Calculated properties

distorted cubic TaN(100) without adsorbates, C atom (bonded to 3 H and C; one of 6 alike) of intact adsorbed W(NtBu)2(NMe2)2, surface coverage 0.65 nm⁻²; r2SCAN ΔSCF on r2SCAN+rVV10 geometries (remark: not checked against measurements; the thin slab distorts; the surface is metastable, as it has a lower form; the slab is probably too thin, so it may be 0.4 eV off; at best metastable, as a reacted form is lower; a bond of the surface opens); initial-state part of the C 1s shift (relative to C bonded to 3 H and C in gaseous W(NtBu)2(NMe2)2, after adding the adsorbate-free surface's work function): 0.50 eV
the gas-phase protolysis GaF3 + HN(CH3)2 → Ga(N(CH3)2)F2 + HF; collision-limit rate theory on PBE0-D3(BJ)//ωB97X-D3(BJ) (remark: the same calculation in ωB97M-V missed its lab check on rates; no saddle was found, and the real rate may be far lower; the pair may be trapped as a complex); log10 of an upper limit on the rate constant (cm³ molecule⁻¹ s⁻¹) at 100 °C in the high-pressure limit: -12.7; log10 of an upper limit on the rate constant (cm³ molecule⁻¹ s⁻¹) at 200 °C in the high-pressure limit: -12.2; log10 of an upper limit on the rate constant (cm³ molecule⁻¹ s⁻¹) at 300 °C in the high-pressure limit: -11.8; log10 of an upper limit on the rate constant (cm³ molecule⁻¹ s⁻¹) at 400 °C in the high-pressure limit: -11.5
gallium(III) arsenide, H–Se defect pair (H_i–Se_As), charge +1, spin 1/2, about C3v symmetry, nucleus: Ga with 4 As at 2.44 to 2.45 Å, 6.82 Å from the atom with the most spin, mean of 3 alike; HSE06 (remark: this charge is never the stable one; the isotropic part lacks core polarization); ⁶⁹Ga principal hyperfine coupling constant (smallest in magnitude): 30.1 MHz; ⁶⁹Ga A-tensor eigenvalue of intermediate magnitude: 31.0 MHz; principal value of A(⁶⁹Ga) with the greatest magnitude: 39.7 MHz
amorphous phase of In-Ga-Zn-O with 2:1:2 cation stoichiometry, O atom (bonded to 2 In and 1 Ga; 2.90 Å from the defect) at interstitial H (charge -1; as H on metal; nearest metals Zn at 1.7 Å, Zn at 1.8 Å, In at 3.0 Å, Ga at 3.0 Å and In at 3.2 Å); LAK on r2SCAN geometries (remark: such values missed their lab check; a learned potential made the glass; usually not the lowest form at this charge); ¹⁷O QCC (C_Q): 4.43 MHz
AlH2I adsorbed on the Al-terminated Ni2Al3(10-11) surface; detailed balance with unit sticking on optB88-vdW//rev-vdW-DF2 (remark: the same calculation in rev-vdW-DF2 missed its lab check on binding energies); base-10 logarithm of the desorption rate constant in s⁻¹ at 200 °C: -9.6; base-10 logarithm of the desorption rate constant in s⁻¹ at 300 °C: -5.0; base-10 logarithm of the desorption rate constant in s⁻¹ at 400 °C: -1.8
GaN(0001) with three Cl for every four top Ga atoms, one impact of a neutral 35 eV Ar atom, θ_i = 0°, b = 1.42 Å from Cl at +1.8 Å and 0.16 Å from Ga at −0.1 Å relative to the top, T_slab = 0 K, at max force on the projectile; r2SCAN+rVV10 on r2SCAN geometries (remark: not checked against measurements; one trajectory, not a mean); potential energy change ΔE_pot from the resting slab and far-off projectile: 14.28 eV
bare monoclinic ZrO2(-111), surface Zr atom (bonded to 6 O, and to O of the adsorbate; 1.1 Å below the adsorbate-free surface's top heavy atom) beside intact adsorbed SiMe3(OMe), coverage 0.75 per nm²; HSE06 ΔSCF on r2SCAN+rVV10 geometries (remark: its lab check passed, but had no case like this; its calibration, in a metal, may not carry over; at best metastable, as a reacted form is lower; less sure for a transition metal in a compound); binding energy E_b of the zirconium 3d5/2 level with respect to the vacuum level of the surface without adsorbates (calibrated to one measured line): 187.07 eV
thermal ALD of Ir on Ir(100) from Ir(cod)Cp, then N2H4, doses: 10 Pa for 2 s then 100 Pa for 10 s, with 5 s purges, cod: 1,5-cyclooctadiene; a mean-field microkinetic model on optB88-vdW//rev-vdW-DF2 (worse than guessing on published processes) (remark: this model missed its lab check; the model has no sink for the precursor's carbon, so any that stays limits growth; self-limited growth); net Ir loading per cycle at T = 400 °C: 1.6 atoms/nm²
(001) facet of monoclinic-phase HfO2, fluorinated to 7.6 bridging F per nm², N atom (bonded to N) of intact adsorbed N2O, surface coverage 0.95 nm⁻²; PBEsol ΔSCF on r2SCAN+rVV10 geometries (remark: its lab check passed, but had no case like this; one of several forms of this termination; the surface is metastable, as it has a lower form; less sure, as electrons probably drifted into a level that the hole pulls down); binding energy E_b of the nitrogen 1s level with respect to the vacuum level of the surface without adsorbates (calibrated to one measured line): 407.94 eV
As vacancy near the interface of pseudomorphic Al0.25Ga0.75As on GaAs(001), depth in Al0.25Ga0.75As = 5.0 Å relative to interface 1, first-shell neighbours 1×Al, 3×Ga; HSE06 (remark: one site in one model; the defect moves or rebonds away from this site; includes a wider rearrangement of the stack; not converged with the cell's size; this method missed its lab check; includes rebonding); configuration coordinate displacement ΔQ for the -1/-3 transition: 39.4 amu^½ Å
gallium-doped ZrO2, monoclinic P21/c polymorph, 12.5% cation-site substitution, 3.12% of O sites vacant as compensation, on a (111) polar-phase template at 0% epitaxial strain, in its own energetically favored orientation, one Zr28Ga4O62 quasirandom configuration; PBEsol (remark: not checked against measurements; the polar phase is strongly distorted; the monoclinic phase is strongly distorted); total energy relative to the ferroelectric orthorhombic (Pca2_1) film: 24.0 meV per formula unit
aluminium nitride, Ta replacing Al (Ta_Al), charge 0, spin 1, about C3v symmetry, nucleus: Al with 4 N at 1.87 to 1.92 Å, 2.88 Å from the atom with the most spin, mean of 3 alike; HSE06 (remark: the isotropic part lacks core polarization); smallest-magnitude principal value of the ²⁷Al hyperfine tensor: 11.0 MHz; aluminum-27 A-tensor principal value ranked second by magnitude: 11.6 MHz; aluminum-27 A-tensor principal value with the largest magnitude: 11.9 MHz
amorphous phase of In-Ga-Zn-O with 1:3:2 cation stoichiometry, O atom (bonded to 2 Ga and 1 Zn; 3.10 Å from the defect) at an O vacancy with one H 3.9 Å away (charge -1; as H on metal; the missing O was bonded to 2 Ga and 1 Zn; the metals nearest to the vacant site are Zn at 1.2 Å, Ga at 1.8 Å, Ga at 2.2 Å, Zn at 3.1 Å and Zn at 3.6 Å); r²SCAN (remark: not checked against measurements; a learned potential made the glass; metals trap two of the electrons, and in HSE06 such forms are almost never as stable as charge +1; includes a lasting rearrangement of the glass; without the cell's charged background, about 0.2 eV higher per unit of positive charge; with the core hole its sign may differ); initial-state ΔBE(O 1s) vs. the O mean in the defect-free film: 0.28 eV; defect-induced initial-state shift in the O 1s binding energy of the same atom: 0.20 eV
gas-phase reaction RhBr3 → RhBr2 + Br; a collision-limit estimate on CCSD(T)//PBE0-D3(BJ) (remark: not checked against measurements; a ground state's spin is unsure; the program warned about an electronic state); maximum possible log10 k∞ at 200 °C, k∞ in s⁻¹: -4.1; maximum possible log10 k∞ at 300 °C, k∞ in s⁻¹: -0.6; maximum possible log10 k∞ at 400 °C, k∞ in s⁻¹: 1.9
H-passivated Si(100)-2×1 surface made up of H–Si–Si–H dimers, gain peak (mostly the antisymmetric C-H stretch of CH3 bonded to O) in the infrared difference spectrum (after less before, reacting groups only, field normal to the surface, 20 cm-1 line width) of the step Si-H* + Hf(MeCp)2Me(OMe) → Si-Hf(MeCp)2(OMe)* + CH4, simulation cell of 1.2 nm²; r2SCAN+rVV10 (remark: not checked against measurements; the product may have lower forms); increase in infrared intensity per cell (equivalent single line of the same height): 9.6 km/mol
interstitial O in amorphous In-Zn-O with an In/Zn atomic ratio of 2/1, at a site where it rests at charge 0 as a peroxide ion, with O bonded to In at 2.26 Å, In at 2.31 Å, In at 2.34 Å, and O bonded to In at 2.22 Å, In at 2.33 Å, Zn at 2.47 Å, Fermi level at the conduction band minimum, against ½O2; HISS (remark: a learned potential made the glass; not checked against measurements, and a related check on crystals missed; one site in one model; includes a lasting rearrangement of the glass); energy of formation for charge state -2: -1.72 eV